Task: estimate the r²SCAN+rVV10 result for the reaction H* + H* → H2(g) (recombinative desorption) at two top atoms that face each other across a trough (Ga-H and P-H) on otherwise clean GaP(110) (1.25 nm² cell) (remark: not checked against measurements).
Answer: reaction energy to the separated products 0.11 eV